First-principles data

formula; symmetry; method; result; experiment
tetragonal Ti5WZn2; I4/mmm; r2SCAN; "rigidity modulus 42.1 GPa; E-modulus 114 GPa; Poisson's ratio (μ) 0.35; density 7.16 g/cm³; B 129 GPa; AU 0.91"; -
tetragonal Bi2BrO4Sm; P4/mmm; r2SCAN; "average Bader volume of Sm 14.7 Å3; average Bader volume of Bi 20.4 Å3; average Bader volume of O 13.5 Å3; average Bader volume of Br 33.3 Å3"; -
cubic Te; Pm-3m; r2SCAN+rVV10; "Fermi-level DOS projected onto Te 5s orbitals (per eV per Te atom) 0.029; Fermi-level DOS projected onto Te 5p orbitals (per eV per Te atom) 0.50"; -
FeNbO4; C2/m; r2SCAN+U; "electron effective mass along the b axis 2.8 m_e; me* at 25° from the ab-plane normal 3.3 m_e; electron effective mass in a direction tilted 25 degrees from the a axis 9.6 m_e"; -
tetragonal AuBa2Ga3Ge4; P-4m2; r2SCAN; "interband imaginary permittivity ε″ at 3 eV 17; interband imaginary permittivity ε″ at 5 eV 6.9"; -
monoclinic BiNpRb2Te4; P2/m; r2SCAN+rVV10; "hole effective mass along [101] 1.2 m_e; hole effective mass along [010] 1.9 m_e"; -
monoclinic Al2Cl8Ge; C2/m; r2SCAN+rVV10; average volume per atom 27 Å³ per atom; -
tetragonal CaIn2S4; P4122; HSE06; calculated band gap Eg 1.9 eV; CaIn2S4 (Fd-3m): band gap 1.98 eV
half-Heusler ScPdBi; F-43m; r2SCAN; "n(Sc 3d) per atom summed over filled states 1.7; occupied Sc 3d band centre relative to the VBM -2.47 eV; n(Pd 4d) per atom summed over filled states 9.3; occupied Pd 4d band centre relative to the VBM -4.04 eV; n(Bi 6s) per atom summed over filled states 1.7; occupied Bi 6s band centre relative to the VBM -11.80 eV"; -
LiSr2TcO6; P21/c; r2SCAN shifted to the HSE06 gap; "long-wavelength index of refraction 2.47; high-frequency relative permittivity 6.12; refractive index at 589 nm 2.80; long-wavelength Δn 0.006; birefringence at a wavelength of 589 nm 0.022; photon energy hν at the 1 per micron onset of direct absorption 2.61 eV"; -
monoclinic Ag2F8Mg3; C2/m; r2SCAN; effective mass of electrons 0.60 m_e; -
triclinic O11P4Zn; P-1; r2SCAN; "conduction-band density-of-states effective mass 0.53 m_e; Nc at room temperature 9.6e+18 per cm³; CB1–CB2 separation 1.42 eV; hole mass 5.0 m_e; DOS effective mass m*_DOS (holes) 7.1 m_e; valence-band effective DOS at room temperature 4.7e+20 per cm³"; -